DFT results

With DFT (PBE), we obtain for a rhombohedral SrPbF4(11-20) slab (#166) (d_slab = 6.2 Å) an EA of 1.23 eV. With r2SCAN meta-GGA, we obtain for the (11-20) surface of Ga2NP (P3m1) (7.0 Å film) an EA of 4.08 eV. With LDA+SOC, we obtain for the (11-20) surface of Ga2PAs (P3m1) (5.9 Å film) an EA of 4.82 eV. With PBE+D3, we obtain for a 2D sheet of rhombohedral SnZnSe2 (#160) (2-layer-thick film) (remark: doubtful) an EA of 5.68 eV. With PBEsol+D3(BJ), we obtain for the (110) surface of CuZnO2 (Pmma) (7.9 Å film) an EA of 4.74 eV. Calculations on a rhombohedral Zn5S3Se2(11-20) slab (#160) (d_slab = 5.8 Å) with DFT (PBEsol) yield an EA of 3.55 eV. With PBE0@PBE, we obtain for a monoclinic Al2Si2O7(0 0 1) slab (#15) (d_slab = 8.8 Å) an EA of 1.20 eV. Calculations on a 2D sheet of rhombohedral Bi2SeTe2 (#160) (2-layer-thick film) with PBE+D3(BJ) (remark: doubtful) yield an EA of 5.04 eV. Calculations on a rhombohedral Al2NP(11-20) slab (#160) (d_slab = 5.2 Å) with HSE06 hybrid DFT yield an EA of 4.07 eV. With DFT-LDA, we obtain for a rhombohedral SiGe(0001) slab (#166) (H-passivated thin film, t = 19.4 Å) an EA of 3.97 eV. Calculations on a monoclinic Ga3AlP2As2(0 1 0) slab (#8) (d_slab = 9.8 Å) with HSE06@PBE yield an EA of 4.14 eV. With r2SCAN meta-GGA, we obtain for a trigonal Sn2GeSeTe2(11-20) slab (#156) (d_slab = 8.5 Å) an EA of 3.97 eV. Calculations on a monoclinic Cd5S3Se2(0 1 0) slab (#8) (d_slab = 4.3 Å) with DFT (PBE) yield an EA of 3.89 eV. With PBE+D3(BJ), we obtain for a 2D sheet of monoclinic HfTiN2Cl2 (#11) (1-layer slab) an EA of 5.20 eV. Calculations on a monoclinic ScTaO4(0 0 1) slab (#12) (d_slab = 6.5 Å) with DFT (PBEsol) yield an EA of 2.76 eV. Calculations on an orthorhombic YScInN3(0 1 0) slab (#44) (d_slab = 9.4 Å) with DFT (PBEsol) yield an EA of 2.74 eV.